Computed values

α-In₂Se₃ monolayer, -2% equibiaxial strain, uniform 180° polarization switching, no cell relaxation by DFT-PBEsol (remark: not checked against measurements) => switching barrier 24.17 meV per 5-atom cell
Ga₂S₃ monolayer in the α-In₂Se₃ structural family, -1% equibiaxial strain, uniform 180° polarization switching, no cell relaxation by HSE06 on r²SCAN+rVV10 geometries (remark: not checked against measurements; not at this method's own saddle) => switching barrier 92.83 meV per 5-atom cell
Ga₂Se₃ monolayer in the α-In₂Se₃ structural family, -2% equibiaxial strain, uniform 180° polarization switching, no cell relaxation by HSE06 on r²SCAN+rVV10 geometries (remark: not checked against measurements; not at this method's own saddle) => switching barrier 56.47 meV per 5-atom cell
an α-In2Se3-type monolayer of In2S3, at -2% biaxial strain, uniform polarization reversal at fixed lattice by DFT-r2SCAN (remark: not checked against measurements) => switching barrier 22.97 meV per 5-atom cell